DFT results

Task: estimate the DFT (r2SCAN) result for Cd4Hg2SSe5 (P3m1) (-1% uniaxial strain along [0001]).
Answer: volume 28.5 Å³ per atom

Q: What does PBE+D3 give for InGaN2 (P-4m2)?
A: The volume is 13.7 Å³ per atom.

Task: estimate the PET-OMat-S (machine-learned potential) result for NiPdSi (P-62m, No. 189) (under biaxial strain of +1% in the (11-20) plane).
Answer: volume 12.8 Å³ per atom

Task: estimate the MACE-MPA-0 (machine-learned potential) result for ZrHfCN (R3m, No. 160) (under biaxial strain of -1.6% in the (0001) plane).
Answer: volume 12.0 Å³ per atom

Q: What does PET-OMAD-S (machine-learned potential) give for Pd3PtGe2Si2 (Pm, No. 6)?
A: The volume is 15.3 Å³ per atom.

Q: What does DFT (PBE) give for chalcopyrite copper aluminium ditelluride?
A: The volume is 28.1 Å³ per atom.

Task: estimate the DFT (PBEsol) result for ReLa2O5 (I4/m, No. 87) (uniaxial [110] strain of -0.5%).
Answer: volume 14.7 Å³ per atom

Task: estimate the PW91 result for Ni5CoPdMn (Pmm2, No. 25).
Answer: volume 11.7 Å³ per atom